At the SOGGA level, vanadium substituting for niobium in tetragonal Ti4Nb4Rh (I4/mmm, no. 139) (1 of 12 replaced) (remark: doubtful: it includes the strain energy of another functional's geometry) shows a substitution energy E_sub of 0.11 eV.
At the DFT (PBEsol) level, lithium substituting for bismuth (site 1 of 2) in rhombohedral barium bismuthate (R-3, no. 148) (1 of 6 replaced) shows a substitution energy E_sub of 0.17 eV.
At the DFT-LDA level, nitrogen substituting for carbon in hexagonal MgZr3C2 (P63/mmc, no. 194) (1 of 12 replaced) (remark: doubtful: it includes the strain energy of another functional's geometry) shows a substitution energy E_sub of -2.63 eV.
At the DFT (r2SCAN) level, Sb substituting for Cu in Cu2ZnSiS4 (Pmn21) (1 in 8) shows a substitution energy E_sub of 3.46 eV.